Simulation summary

According to r2SCAN+SOC, Cs4BeP2(11-20) surface (R-3m) (slab thickness = 6.0 Å) has a theoretical minimum direct energy gap of 0.812 eV.